When Al3GaSe6 (Cm) is calculated with PET-MAD-S 1.6 (machine-learned potential), the atomic volume is 27.9 Å³/atom. When Cu4Zn2AlGa3 (Pmm2) is calculated with SevenNet-l3i5 (machine-learned potential), the atomic volume is 15.0 Å³/atom. We ran GGA-PBEsol on Ba4CoO8Ti (Cmmm) and found that its atomic volume is 14.4 Å³/atom. We ran GGA-PBEsol on Al2CoCu2PtTa2 (P-4m2) and found that its atomic volume is 13.9 Å³/atom.